## cubic CsAt (space group No. 221)
r2SCAN+rVV10 results
mass density: 5.70 g/cm3
formation energy ΔE_cp relative to the most competing phases: -288 meV/atom

## tetragonal LiAlS2 (space group No. 115)
r2SCAN+rVV10 results
mass density: 2.11 g/cm3
formation energy ΔE_cp relative to the most competing phases: 23 meV/atom
cohesive energy (E_coh): 4.33 eV per atom

## orthorhombic Zr3NiPt2In2Te (space group No. 44)
GGA-PBEsol results
mass density: 9.72 g/cm3
formation energy ΔE_cp relative to the most competing phases: 28 meV/atom

## triclinic Bi10As14O35 (space group No. 1)
r²SCAN results
mass density: 6.47 g/cm3
formation energy ΔE_cp relative to the most competing phases: 25 meV/atom
cohesive energy (E_coh): 4.05 eV per atom

## tetragonal BaAg2GeS4 (space group No. 121)
r²SCAN results
mass density: 4.85 g/cm3
formation energy ΔE_cp relative to the most competing phases: -33 meV/atom
cohesive energy (E_coh): 3.85 eV per atom
lab value: density = 4.93 g/cm³ (tetragonal, calculated from X-ray cell)

## orthorhombic CaGeO3 perovskite
r²SCAN results
mass density: 5.15 g/cm3
formation energy ΔE_cp relative to the most competing phases: 65 meV/atom
cohesive energy (E_coh): 5.37 eV per atom
lab value: density = 5.17 g/cm³ (perovskite)

## ScTi2N3 (space group P4/nmm)
r²SCAN results
mass density: 5.02 g/cm3
formation energy ΔE_cp relative to the most competing phases: 25 meV/atom
cohesive energy (E_coh): 6.63 eV per atom
electronic density of states at the Fermi level N(E_F): 0.37 per eV per atom

## monoclinic Ag8CrV7F48 (space group No. 12)
r²SCAN results
mass density: 3.94 g/cm3
formation energy ΔE_cp relative to the most competing phases: 11 meV/atom
cohesive energy (E_coh): 4.09 eV per atom
electronic density of states at the Fermi level N(E_F): 0.00 per eV per atom

## Nb4SiS8F3 (space group R3m)
vdW-DF3-opt2 results
mass density: 3.60 g/cm3
formation energy ΔE_cp relative to the most competing phases: 48 meV/atom
electronic density of states at the Fermi level N(E_F): 0.36 per eV per atom

## monoclinic Sc2Ge3Br12 (space group No. 6)
r2SCAN+rVV10 results
mass density: 4.17 g/cm3
formation energy ΔE_cp relative to the most competing phases: 17 meV/atom
cohesive energy (E_coh): 3.46 eV per atom

## trigonal Sc4Ti2C4NBr (space group No. 164)
r²SCAN results
mass density: 4.46 g/cm3
formation energy ΔE_cp relative to the most competing phases: 99 meV/atom
cohesive energy (E_coh): 6.29 eV per atom
electronic density of states at the Fermi level N(E_F): 0.04 per eV per atom

## monoclinic Zn5Ga16Sn3As24 (space group No. 3)
r²SCAN results
mass density: 5.34 g/cm3
formation energy ΔE_cp relative to the most competing phases: 19 meV/atom
cohesive energy (E_coh): 3.11 eV per atom
electronic density of states at the Fermi level N(E_F): 0.17 per eV per atom